Computed values

rVV10 predicts that monoclinic C6H4BBrO2 [C2/c, no. 15] ((001) in-plane biaxial strain of -0.75%) (remark: doubtful) has a hole effective mass (harmonic mean over directions) of 2.899 m₀.

GGA-PBEsol predicts that rhombohedral ZnCd6S2Se5 [R3m, no. 160] (-3.6% (0001) biaxial strain, out-of-plane dimension fixed) has a hole effective mass (harmonic mean over directions) of 0.214 m₀, a total energy per atom referenced to zero strain of 30.55 meV/atom and an average in-plane normal stress (+ tensile, − compressive) of -5.241 GPa.

vdW-DF-cx predicts that tetragonal GaMg2CuTe4 [I-42m, no. 121] has a hole effective mass (harmonic mean over directions) of 0.395 m₀.

r²SCAN predicts that orthorhombic Ta2Sr2O7 [Cmcm, no. 63] (remark: doubtful) has a hole effective mass (harmonic mean over directions) of 1.841 m₀.

r²SCAN gives hexagonal Ga4Se3S [P63mc, no. 186] (under uniaxial strain of -1.2% in the [1-100] direction) a hole effective mass (harmonic mean over directions) of 0.365 m₀.

GGA-PBEsol predicts that monoclinic Sr2BaO3 [C2/c, no. 15] has a hole effective mass (harmonic mean over directions) of 1.594 m₀, an isotropic shear modulus μ (Hill approximation) of 49.42 GPa, a Hill Young's modulus EH of 124.5 GPa, a frequency of the highest optical mode at Γ in the computed cell of 414.5 1/cm, a ΔE vs. Immm order of -0.551 meV/atom and a VRH Poisson's ratio of 0.260.

GGA-PBEsol gives tetragonal CuKCs4O2S [P4/mmm, no. 123] (remark: doubtful) a hole effective mass (harmonic mean over directions) of 1.955 m₀.

LDA gives triclinic Ge20H46N2O2Zn2 [P-1, no. 2] (remark: doubtful) a hole effective mass (harmonic mean over directions) of 1.635 m₀.